## trigonal CTi2 (No. 166), spin polarization neglected
DFT (r2SCAN) results
calculated band-gap energy: 0.00 eV

## HfS6Zr (No. 6)
r²SCAN+rVV10 results
calculated band-gap energy: 1.41 eV

## HgI4Na2 (No. 121)
hybrid DFT (HSE06) results
calculated band-gap energy: 2.88 eV

## NaO3Ta (No. 167)
B3LYP results
calculated band-gap energy: 4.45 eV
experiment: NaO3Ta (perovskite, Pnma): band gap 4.0 eV (approximate)

## AgAlCd2S4 (No. 121)
DD-RSH-CAM with spin-orbit coupling results
calculated band-gap energy: 3.12 eV

## β-B2HfO5
r²SCANh results
calculated band-gap energy: 5.97 eV

## C2Ho2Te (No. 12)
hybrid DFT (HSE06) results
remark: 4f levels left out
calculated band-gap energy: 0.00 eV

## F2NP (No. 36)
hybrid DFT (HSE06) results
calculated band-gap energy: 7.45 eV

## Rb2SnO3 (Cmcm)
r²SCAN+rVV10 results
calculated band-gap energy: 3.00 eV

## SnSrZn (No. 194)
DFT (r2SCAN) results
calculated band-gap energy: 0.00 eV

## Sr3Ga3TaSi2O14 (P321)
hybrid DFT (HSE06) results
calculated band-gap energy: 5.81 eV

## O32Pb8Te5U3 (No. 2)
hybrid DFT (HSE06) results
calculated band-gap energy: 3.78 eV